At the r²SCAN level, a CsCl-type MoTa(110) slab shows an electron work function of 4.67 eV. According to DD-r2SCANH with spin-orbit coupling, orthorhombic cesium magnesium chloride (Cs2MgCl4) in No. 62 has a smallest vertical gap relative to the band gap E_g, both from DD-r2SCANH of 0.00 eV. At the r²SCAN level, the (21-30) facet of hexagonal ZrAg2 intermetallic in No. 191 shows an electron work function of 4.27 eV. According to r²SCAN, the (201) facet of tetragonal ErZr2TaRu4 intermetallic in No. 123 has a surface energy per unit area of 2.33 J/m2. At the r2SCAN, quasi-harmonic to first order level, L12 Ni3Ge shows a r2SCAN-calculated average linear thermal expansivity at T = 300 K of 12.3 10⁻⁶/K, a mean linear CTE (300–1000 K, r2SCAN) of 13.0 10⁻⁶/K, a mode-averaged Grüneisen parameter at 300 K calculated with the r²SCAN functional of 2.19 and a r2SCAN thermal pressure coefficient at 300 K of 7.71 MPa/K. At the r²SCAN level, the (041) facet of orthorhombic technetium silicide (Tc5Si3) in No. 55 shows an electron work function of 4.74 eV. At the HSE level, monoclinic PtPd2P4S2 in No. 14 shows a calculated electronic band gap of 1.65 eV. At the r²SCAN level, the (112) facet of tetragonal PdZn3 intermetallic in No. 139 shows a surface energy per unit area of 1.14 J/m2.